First-principles data

formula, space group, method, CIE L*, a* coordinate in CIELAB color space, b*, C*
V4GaSiC2, "P-6m2, No. 187", r2SCAN meta-GGA, 74, 1, -2, 3
Ca5LaS6, "C2/m, No. 12", r2SCAN meta-GGA, 37, -3, -9, 10
Hf6IrAl2, "P-62m, No. 189", r2SCAN meta-GGA, 75, -1, 0.00, 1
Hf6GeAs3P2, "C2/m, No. 12", r2SCAN meta-GGA, 72, 0.00, 1, 1
MgPd5Ga, "P4/mmm, No. 123", r2SCAN meta-GGA, 81, 0.00, 4, 4
Ca2Ni3CuP4, "P-4m2, No. 115", r2SCAN meta-GGA, 72, 7, 22, 23
Y2PdCu3Ge4, "P-4m2, No. 115", r2SCAN meta-GGA, 77, 2, 1, 2
TiVMoRh, P4mm, r2SCAN meta-GGA, 84, 0.00, 7, 7
La2YNi2B2N3, "I4/mmm, No. 139", r2SCAN meta-GGA, 63, 3, -1, 3
Sm2Zn17, "R-3m, No. 166", r2SCAN meta-GGA, 81, 2, -6, 6
BaMgAlSn2, I-4m2, r2SCAN meta-GGA, 79, -1, -2, 3
NdMg2Ag, "Fm-3m, No. 225", r2SCAN meta-GGA, 76, -7, -2, 7
CaRh12B6, "R-3m, No. 166", r2SCAN meta-GGA, 80, 2, 1, 2
Ti5Si3N, "P63/mcm, No. 193", r2SCAN meta-GGA, 76, 1, 1, 1
Ba2Pd6CuP, "R-3m, No. 166", r2SCAN meta-GGA, 75, -2, -5, 5
Sr2Zn3In4Sn, P-4m2, r2SCAN meta-GGA, 81, 2, -5, 5
Ba3Al2SnSi, Imm2, r2SCAN meta-GGA, 70, 0.00, -3, 3
PdPtZn3, Cmcm, r2SCAN meta-GGA, 83, 0.00, 7, 7
SrPtSb, "P-6m2, No. 187", r²SCAN+rVV10, 73, 14, 10, 17
EuPd2Si2, "I4/mmm, No. 139", r2SCAN meta-GGA, 79, 2, 21, 21
La5ScAg6, "Immm, No. 71", r2SCAN meta-GGA, 76, -2, 4, 5
Sn2Sb2Te5, "P-3m1, No. 164", r²SCAN+rVV10, 86, 1, -3, 3
Ba6Mg5Ag, "Cmmm, No. 65", r2SCAN meta-GGA, 76, -6, -2, 6
Ca2ScPd2, "P4/mbm, No. 127", r2SCAN meta-GGA, 76, 2, 3, 4